Computed values

Cu replacing Ru (site 2 of 2) in Ru3Nb (P4/mmm) (biaxial ε∥ = -1.6% on (001), 4.17% Cu) was studied in DFT-PBEsol, where its density of states within about 0.4 eV of the Fermi energy equals 1.013 states/eV per atom.